Relaxed structures from a DFT study of a free-standing 0.81 nm diameter [2-1-10] nanowire of Ta2N (P-3m1); 12 atoms per repeat

They can include metastable forms, forms that only their symmetry keeps from distorting, and reference structures, such as a clean host or a free molecule. Many lattices were held, and may come from another functional.

A wire (4 N and 8 Ta atoms), relaxed in PBEsol:
12
Lattice="3.0754 0 0 0 19.6 0 0 -9.8 16.9741" pbc="T F F"
Ta 0 8.156 6.237
Ta 1.538 5.872 6.287
Ta 0 3.296 6.473
N 1.538 2.2 7.442
N 0 5.057 7.59
N 1.538 7.768 7.567
Ta 0 1.662 8.734
Ta 0 6.781 8.701
Ta 1.538 4.144 8.785
Ta 0 3.217 11.009
Ta 1.538 5.726 11.029
N 0 4.922 11.991

A wire (4 N and 8 Ta atoms, net moment 0.1 μB), relaxed in r2SCAN:
12
Lattice="3.0754 0 0 0 19.6 0 0 -9.8 16.9741" pbc="T F F"
Ta 1.537 5.88 6.234
Ta 0 8.175 6.195
Ta 3.075 3.317 6.464
N 1.537 2.195 7.445
N 0 5.072 7.596
N 1.538 7.761 7.568
Ta 3.074 1.633 8.735
Ta 0 6.792 8.717
Ta 1.538 4.141 8.805
Ta 0.001 3.183 11.041
Ta 1.538 5.738 11.047
N 0.001 4.912 11.999
